Computed values

When an O dangling bond (backed by one Si) near the interface of SiO2 on Si(111) (4.2 Å deep in a-SiO₂, measured from interface 1) is calculated with HISS (remark: one site in one model; shallow levels aren't counted; the defect moves or rebonds away from this site; a metastable neutral radical may be missing), the charge state stable for all Fermi levels in the Si band gap is 1 e. When a regular Si-Si bond with added O near the interface of Si4O5N2 on Si(001) (1.0 Å on the silicon side of interface no. 1) is calculated with DFT-HSE06 (remark: one site in one model; shallow levels aren't counted), the charge state stable for all Fermi levels in the Si band gap is 0.00 e. We ran HISS on a Si dangling bond (backed by two Si and one O) with added H near the interface of HfO2/SiO2 on Si(001) (model 2) (0.6 Å into the silicon from its lower (001) interface with SiO₂ (interface 4)) (remark: one site in one model; shallow levels aren't counted; a lower structure may be missing) and found that its charge state stable for all Fermi levels in the Si band gap is 0.00 e.